Calculations on the gas-phase reaction GeEtCl3 → GeCl3 + Et with a collision-limit estimate on PBE0-D3(BJ) (remark: not checked against measurements) yield a log10 of an upper bound on the high-pressure rate constant in s⁻¹ at 200 °C of -13.9, a log10 of an upper bound on the high-pressure rate constant in s⁻¹ at 300 °C of -8.0 and a log10 of an upper bound on the high-pressure rate constant in s⁻¹ at 400 °C of -3.9.
With a collision-limit estimate on ωB97M-V//PBE0-D3(BJ), we obtain for the gas-phase reaction SnH2I2 → SnH2I + I (remark: not checked against measurements) a log10 of an upper bound on the high-pressure rate constant in s⁻¹ at 200 °C of -10.4, a log10 of an upper bound on the high-pressure rate constant in s⁻¹ at 300 °C of -5.7 and a log10 of an upper bound on the high-pressure rate constant in s⁻¹ at 400 °C of -2.3.
With a collision-limit estimate on ωB97M(2)//PBE0-D3(BJ), we obtain for the gas-phase reaction Hf(CF3)Cl3 → Hf(CF3)Cl2 + Cl (remark: not checked against measurements; a species has a lower, rearranged form) a log10 of an upper bound on the high-pressure rate constant in s⁻¹ at 200 °C of -39.3, a log10 of an upper bound on the high-pressure rate constant in s⁻¹ at 300 °C of -29.3 and a log10 of an upper bound on the high-pressure rate constant in s⁻¹ at 400 °C of -22.2.
Calculations on the gas-phase reaction BiMe2(SiH3) → BiMe2 + SiH3 with a collision-limit estimate on PBE0-D3(BJ) (remark: not checked against measurements) yield a log10 of an upper bound on the high-pressure rate constant in s⁻¹ at 200 °C of -6.2, a log10 of an upper bound on the high-pressure rate constant in s⁻¹ at 300 °C of -2.0 and a log10 of an upper bound on the high-pressure rate constant in s⁻¹ at 400 °C of 0.9.
With a collision-limit estimate on ωB97M-V//PBE0-D3(BJ), we obtain for the gas-phase reaction RhBr3 → RhBr2 + Br (remark: not checked against measurements; unsure, as CCSD(T) disagrees; a ground state's spin is unsure) a log10 of an upper bound on the high-pressure rate constant in s⁻¹ at 200 °C of -0.8, a log10 of an upper bound on the high-pressure rate constant in s⁻¹ at 300 °C of 2.2 and a log10 of an upper bound on the high-pressure rate constant in s⁻¹ at 400 °C of 4.3.
Calculations on the gas-phase reaction InH2I → InHI + H with a collision-limit estimate on ωB97M-V//PBE0-D3(BJ) (remark: not checked against measurements) yield a log10 of an upper bound on the high-pressure rate constant in s⁻¹ at 200 °C of -15.1, a log10 of an upper bound on the high-pressure rate constant in s⁻¹ at 300 °C of -9.5 and a log10 of an upper bound on the high-pressure rate constant in s⁻¹ at 400 °C of -5.6.
With a collision-limit estimate on CCSD(T)//PBE0-D3(BJ), we obtain for the gas-phase reaction AsH2Cl → AsH2 + Cl (remark: not checked against measurements) a log10 of an upper bound on the high-pressure rate constant in s⁻¹ at 200 °C of -16.5, a log10 of an upper bound on the high-pressure rate constant in s⁻¹ at 300 °C of -10.8 and a log10 of an upper bound on the high-pressure rate constant in s⁻¹ at 400 °C of -6.8.
Calculations on the gas-phase reaction GeH2(PMe3) → GeH2 + PMe3 with a collision-limit estimate on r²SCAN-D4//PBE0-D3(BJ) (remark: not checked against measurements) yield a log10 of an upper bound on the high-pressure rate constant in s⁻¹ at 200 °C of -1.0, a log10 of an upper bound on the high-pressure rate constant in s⁻¹ at 300 °C of 2.1 and a log10 of an upper bound on the high-pressure rate constant in s⁻¹ at 400 °C of 4.3.
With a collision-limit estimate on ωB97M(2)//PBE0-D3(BJ), we obtain for the gas-phase reaction TiCl3(NHtBu) → TiCl3 + NHtBu (remark: not checked against measurements) a log10 of an upper bound on the high-pressure rate constant in s⁻¹ at 200 °C of -17.6, a log10 of an upper bound on the high-pressure rate constant in s⁻¹ at 300 °C of -11.1 and a log10 of an upper bound on the high-pressure rate constant in s⁻¹ at 400 °C of -6.6.
Calculations on the gas-phase reaction Bi(NHMe)3 → Bi(NHMe)2 + NHMe with a collision-limit estimate on ωB97M(2)//PBE0-D3(BJ) (remark: not checked against measurements) yield a log10 of an upper bound on the high-pressure rate constant in s⁻¹ at 200 °C of -5.1, a log10 of an upper bound on the high-pressure rate constant in s⁻¹ at 300 °C of -0.8 and a log10 of an upper bound on the high-pressure rate constant in s⁻¹ at 400 °C of 2.1.
Calculations on the gas-phase reaction Li(OiPr) → Li + OiPr with a collision-limit estimate on ωB97M(2)//PBE0-D3(BJ) (remark: not checked against measurements) yield a log10 of an upper bound on the high-pressure rate constant in s⁻¹ at 200 °C of -25.3, a log10 of an upper bound on the high-pressure rate constant in s⁻¹ at 300 °C of -18.0 and a log10 of an upper bound on the high-pressure rate constant in s⁻¹ at 400 °C of -12.9.
Calculations on the gas-phase reaction Si(NMe2)3(OEt) → Si(NMe2)2(OEt) + NMe2 with a collision-limit estimate on ωB97M-V//PBE0-D3(BJ) (remark: not checked against measurements) yield a log10 of an upper bound on the high-pressure rate constant in s⁻¹ at 200 °C of -26.5, a log10 of an upper bound on the high-pressure rate constant in s⁻¹ at 300 °C of -18.3 and a log10 of an upper bound on the high-pressure rate constant in s⁻¹ at 400 °C of -12.5.
With a collision-limit estimate on CCSD(T)//PBE0-D3(BJ), we obtain for the gas-phase reaction Ru(C6H6)(cod) → Ru(cod) + C6H6 (cod: 1,5-cyclooctadiene) (remark: not checked against measurements) a log10 of an upper bound on the high-pressure rate constant in s⁻¹ at 200 °C of -11.0, a log10 of an upper bound on the high-pressure rate constant in s⁻¹ at 300 °C of -5.8 and a log10 of an upper bound on the high-pressure rate constant in s⁻¹ at 400 °C of -2.1.
With a collision-limit estimate on CCSD(T)//PBE0-D3(BJ), we obtain for the gas-phase reaction AlMeF2 → AlF2 + Me (remark: not checked against measurements) a log10 of an upper bound on the high-pressure rate constant in s⁻¹ at 200 °C of -20.9, a log10 of an upper bound on the high-pressure rate constant in s⁻¹ at 300 °C of -14.1 and a log10 of an upper bound on the high-pressure rate constant in s⁻¹ at 400 °C of -9.3.
With a collision-limit estimate on ωB97M-V//PBE0-D3(BJ), we obtain for the gas-phase reaction La(OH)3 → La(OH)2 + OH (remark: not checked against measurements) a log10 of an upper bound on the high-pressure rate constant in s⁻¹ at 200 °C of -39.3, a log10 of an upper bound on the high-pressure rate constant in s⁻¹ at 300 °C of -29.4 and a log10 of an upper bound on the high-pressure rate constant in s⁻¹ at 400 °C of -22.5.
With a collision-limit estimate on CCSD(T)//PBE0-D3(BJ), we obtain for the gas-phase reaction GaH2(hmds) → GaH2 + hmds (hmds: bis(trimethylsilyl)amido) (remark: not checked against measurements) a log10 of an upper bound on the high-pressure rate constant in s⁻¹ at 200 °C of -26.7, a log10 of an upper bound on the high-pressure rate constant in s⁻¹ at 300 °C of -18.8 and a log10 of an upper bound on the high-pressure rate constant in s⁻¹ at 400 °C of -13.2.
With a collision-limit estimate on ωB97M(2)//PBE0-D3(BJ), we obtain for the gas-phase reaction HfMe(OMe)3 → HfMe(OMe)2 + OMe (remark: not checked against measurements) a log10 of an upper bound on the high-pressure rate constant in s⁻¹ at 200 °C of -37.0, a log10 of an upper bound on the high-pressure rate constant in s⁻¹ at 300 °C of -27.1 and a log10 of an upper bound on the high-pressure rate constant in s⁻¹ at 400 °C of -20.1.
Calculations on the gas-phase reaction ScF2 → ScF + F with a collision-limit estimate on ωB97M(2)//PBE0-D3(BJ) (remark: not checked against measurements; a ground state's spin is unsure) yield a log10 of an upper bound on the high-pressure rate constant in s⁻¹ at 200 °C of -53.6, a log10 of an upper bound on the high-pressure rate constant in s⁻¹ at 300 °C of -41.6 and a log10 of an upper bound on the high-pressure rate constant in s⁻¹ at 400 °C of -33.1.
Calculations on the gas-phase reaction SnH2(AsH3) → SnH2 + AsH3 with a collision-limit estimate on PBE0-D3(BJ) (remark: not checked against measurements) yield a log10 of an upper bound on the high-pressure rate constant in s⁻¹ at 200 °C of 9.4, a log10 of an upper bound on the high-pressure rate constant in s⁻¹ at 300 °C of 10.5 and a log10 of an upper bound on the high-pressure rate constant in s⁻¹ at 400 °C of 11.3.
Calculations on the gas-phase reaction LuI3 → LuI2 + I with a collision-limit estimate on CCSD(T)//PBE0-D3(BJ) (remark: not checked against measurements) yield a log10 of an upper bound on the high-pressure rate constant in s⁻¹ at 200 °C of -23.2, a log10 of an upper bound on the high-pressure rate constant in s⁻¹ at 300 °C of -16.2 and a log10 of an upper bound on the high-pressure rate constant in s⁻¹ at 400 °C of -11.2.
Calculations on the gas-phase reaction Al(NHtBu)3 → Al(NHtBu)2 + NHtBu with a collision-limit estimate on ωB97M(2)//PBE0-D3(BJ) (remark: not checked against measurements) yield a log10 of an upper bound on the high-pressure rate constant in s⁻¹ at 200 °C of -24.5, a log10 of an upper bound on the high-pressure rate constant in s⁻¹ at 300 °C of -16.5 and a log10 of an upper bound on the high-pressure rate constant in s⁻¹ at 400 °C of -10.8.
With a collision-limit estimate on PBE0-D3(BJ), we obtain for the gas-phase reaction LaCp3(NHMe2) → LaCp3 + HNMe2 (remark: not checked against measurements) a log10 of an upper bound on the high-pressure rate constant in s⁻¹ at 200 °C of 9.7, a log10 of an upper bound on the high-pressure rate constant in s⁻¹ at 300 °C of 11.2 and a log10 of an upper bound on the high-pressure rate constant in s⁻¹ at 400 °C of 12.2.
With a collision-limit estimate on r²SCAN-D4//PBE0-D3(BJ), we obtain for the gas-phase reaction Si(SiMe3)4 → Si(SiMe3)3 + SiMe3 (remark: not checked against measurements) a log10 of an upper bound on the high-pressure rate constant in s⁻¹ at 200 °C of -11.3, a log10 of an upper bound on the high-pressure rate constant in s⁻¹ at 300 °C of -5.6 and a log10 of an upper bound on the high-pressure rate constant in s⁻¹ at 400 °C of -1.6.
With a collision-limit estimate on ωB97M-V//PBE0-D3(BJ), we obtain for the gas-phase reaction ReO3(OiPr) → ReO3 + OiPr (remark: not checked against measurements) a log10 of an upper bound on the high-pressure rate constant in s⁻¹ at 200 °C of -24.9, a log10 of an upper bound on the high-pressure rate constant in s⁻¹ at 300 °C of -17.2 and a log10 of an upper bound on the high-pressure rate constant in s⁻¹ at 400 °C of -11.7.